Simulation summary

With PBEsol, we obtain for NaVO2 (C2/m) a magnetic moment of 0.00 μB/atom.
With PBE, we obtain for Fe2SiP (Pmc21) (spins alternating (100) planes) a magnetic moment of 0.00 μB/atom.